First-principles data

MgSe2 (1 0 1) (Pnnm) / r²SCAN / E_vac − E_VBM: 5.66 eV
SnGe4Si3 (I-42m) / r²SCAN+rVV10 / G-modulus: 55 GPa / Young modulus: 134 GPa
ZrCr2Te4 (Cm) / r²SCAN+rVV10 / net magnetic moment μ: 1.12 μB per atom
AlSi2C2N (0 1 0) (Cmc2_1) / r²SCAN / E_vac − E_VBM: 5.73 eV
PtBeBr6 (Cm), Be-site Li (LiBe) / r²SCAN+rVV10, against HSE06's band edges (remark: relaxed again to a b axis 9% shorter than its try's) / depth of the deepest CTL from the closest band edge: 0.51 eV / donor depth below Ec: 1.09 eV / acceptor ionization energy: 0.77 eV
ZrMgN2 (I4_1/amd) / r²SCAN / E_f: -1.62 eV per atom
W2Sb4O13 (P1) / r²SCAN+U / mass of O2 liberated in step 1 per unit mass of starting material: 1.5 %
K5Ba3Bi4Hf4O24 (P-42m) / r²SCAN / G-modulus: 91 GPa / Young modulus: 227 GPa
La2O2Te (I4/mmm) / DD-r²SCANH with spin-orbit coupling / smallest vertical gap relative to the band gap Eg, both from DD-r2SCANH: 0.18 eV
In8Bi7GdS24 (Cm) / r²SCAN+rVV10 / average volume per atom: 24.8 Å3/atom
Ni3Zr4Ge (Pmm2) / PBEsol / computed energy gap: 0.00 eV
SnZnNi6N2 (P4/mmm) / r²SCAN / average volume per atom: 10.9 Å3/atom